Computed values

NiIn₂SnTe (P4/mmm) by r2SCAN+rVV10 => closest Ni–Sn contact distance 2.45 Å, closest Ni–In contact distance 2.51 Å, closest In–Te contact distance 3.51 Å
Ca₂AgZn₃ (Fmmm) by r2SCAN => imaginary part of the dielectric constant due to interband transitions at 0.5 eV 70, imaginary part of the dielectric constant due to interband transitions at 0.75 eV 22, imaginary part of the dielectric constant due to interband transitions at 1 eV 18, imaginary part of the dielectric constant due to interband transitions at 1.25 eV 20, imaginary part of the dielectric constant due to interband transitions at 1.5 eV 16, imaginary part of the dielectric constant due to interband transitions at 2 eV 6.6
Mg₂IrSb (P6₃/mmc) by r2SCAN => avg. Bader charge (Mg) 1.57 e, avg. Bader charge (Ir) -2.81 e, avg. Bader charge (Sb) -0.33 e
(NH₄)₂Be₂NiF₈·6H₂O (P2₁/c) by r2SCAN+U+rVV10 => closest H–O contact distance 0.98 Å, closest N–H contact distance 1.03 Å, closest Be–F contact distance 1.54 Å, closest Ni–O contact distance 2.02 Å
SrZnAs₂ (I4/mmm) by r2SCAN => real part of the dielectric function at 633 nm 3.6, ε2 at 633 nm 1.8
BaNi₉As₅ (P6₃/mmc) by r2SCAN => ρ × λ (worst axis) 38.9 ×10⁻¹⁶ Ω m²
Ag3PuCl6 (R-3) by r2SCAN+U => Ag 4d PDOS per atom integrated over occupied states 9.9, silver 4d band centre (filled states only, valence band top at zero) -2.05 eV, Pu 6d PDOS per atom integrated over occupied states 1.8, Pu 5f PDOS per atom integrated over occupied states 5.3, plutonium 5f band centre (filled states only, valence band top at zero) -0.68 eV, Cl 3p PDOS per atom integrated over occupied states 5.5
CsNpCl₆ (R3̄m) by r2SCAN+rVV10 => VB1–VB2 splitting in the spin channel of the VBM 0.30 eV
Li₂HfTiPt₂Ga₂ (P4̄m2) by r2SCAN => closest Li–Ga contact distance 2.62 Å, closest Li–Ti contact distance 2.62 Å, closest Pt–Ga contact distance 2.65 Å, closest Ti–Pt contact distance 2.65 Å, closest Hf–Pt contact distance 2.71 Å
Ti₃Ni₄Ga₂ (P3̄m1) by r2SCAN => ρ × λ (worst axis) 22.0 ×10⁻¹⁶ Ω m²
CaHf₂P₃ (P3̄m1) by r2SCAN => mean imaginary part of the interband dielectric function from 800 to 2500 nm 13
La₇RuCl₁₂ (R3̄) by r2SCAN+rVV10 => effective mass of conduction electrons within the a–b plane 7.6 m_0, electron mass parallel to the c-axis 6.8 m_0
C₈H₁₉ClGaN (P1̄) by r2SCAN+rVV10 => effective mass of holes at an angle of 11° to [011̄] 1.1 m_0, effective mass of holes at an angle of 12° to [011] 3.7 m_0
Sc₅Co₂Pt (I4/mcm) by r2SCAN => mean Sc Bader volume 12.5 Å3, mean Co Bader volume 23.8 Å3, mean Pt Bader volume 39.1 Å3
Fr₃Li₂F₅ (Fmm2) by HSE06 => calculated band gap 6.80 eV
Ta₆CrRh (I4/mmm) by r2SCAN => imaginary part of the dielectric constant due to interband transitions at 3 eV 17, imaginary part of the dielectric constant due to interband transitions at 5 eV 12